Computed values

- hafnium arsenide (HfAs2) [Pnma]: r2SCAN meta-GGA net moment 0.00 μB/atom